DFT results

crystal  case  method  remark  BE(Ti 2p3/2) relative to the Fermi edge with single-line experimental calibration [eV]
clean C54-TiSi2(001) slab  surface Ti atom (bonded to 8 Si, and to I of the adsorbate; level with the adsorbate-free surface's top heavy atom; one of 4 alike) beside reacted SiI4 (split into Si (on Si and Ti) and 4 × I (on Ti)), surface concentration Γ = 0.64 nm⁻²  r²SCAN ΔSCF on r²SCAN+rVV10 geometries  its lab check passed, but had no case like this; the thin slab distorts; the surface is metastable, as it has a lower form; its calibration, in a metal, may not carry over; other products may be lower  454.05